Calculated properties

hydroxylated β-Ga₂O₃(010) (5.8 terminal OH/nm², 5.8 bridging OH/nm²), O atom (in C2H6GaO3; bonded to 2 O; accepting an H bond from O) of the adsorbed product of the step O-GaMe2* + O3 → O-GaMe(OOOMe)* (earlier: GaMe3 binds at O-H and loses Me as CH4), 0.73 nm⁻² coverage
functional: r²SCAN ΔSCF on r²SCAN+rVV10 geometries
remark: its lab check passed, but had no case like this; the product may have lower forms; less sure, as electrons probably drifted into a level that the hole pulls down
core-level O 1s binding energy (from the vacuum level of the adsorbate-free surface, calibrated to one measured line): 539.77 eV
core-level O 1s binding-energy shift (relative to the substrate's own line): 4.03 eV
final-state (screening) part of the O 1s shift (relative to the substrate's own line): 0.44 eV

α-cristobalite SiO₂(101) with a single-silanol surface concentration of 4.9 × 10¹⁴ cm⁻², reaction O-InMe2* + N2O → O-InMe(OMe)* + N2 (oxidant's insertion; following O-H* + InMe3 → O-InMe2* + CH4; the grafted In is bonded to one O and one OH of the surface), simulation cell of area 1.63 nm²
functional: HSE06-D3(BJ)//r²SCAN+rVV10
remark: not checked against measurements
activation barrier (from the adsorbed state): 2.30 eV
transition-state energy (relative to the separated reactants): 2.06 eV
reverse barrier (from the adsorbed products): 4.94 eV
overall barrier (largest rise from any state to a later one, desorption included): 2.30 eV